First-principles data

According to AM05, Ba6Sr2Mg (Cm) (remark: doubtful: it includes the strain energy of another functional's geometry) has a mixing enthalpy with respect to I4/mmm Ba8Mg and I4/mmm Sr8Mg of -6.171 meV atom⁻¹.